DFT results

Within DFT-r2SCAN, Li2NaTa3O9 (P-3m1, trigonal) is found to have a hole mass (harmonic mean over directions) of 1.688 m_e.
Hg3MoN4 (Pmn2_1, orthorhombic) was studied in DFT (LDA), where its hole mass (harmonic mean over directions) equals 1.204 m_e.
Within DFT-PBEsol, Ag2ZnSiSe3S (Pmn2_1, orthorhombic) (remark: doubtful) is found to have a hole mass (harmonic mean over directions) of 0.353 m_e.
Within r2SCAN+D3(BJ), SbGaSO6 (P312, trigonal) is found to have a hole mass (harmonic mean over directions) of 0.466 m_e.